DFT results

Crystal, Symmetry, Functional, me* [m_e]
Cs2SrCdSb2, No. 115, AK13, 0.37
Cs2PdCdBr6, I4/mmm, LAK, 0.79